compound & symmetry & functional & result \\
\hline
NiPd & P$\bar{6}$m2, hexagonal & DFT-r2SCAN & magnetic moment 0.57 μB/atom \\
Sc$_{4}$B$_{3}$Bi & Cm, monoclinic & DFT-r2SCAN & density 5.25 g/cm³; energy above competing phases 53 meV/atom; cohesive energy 5.32 eV/atom; states at Fermi level 0.43 per eV per atom \\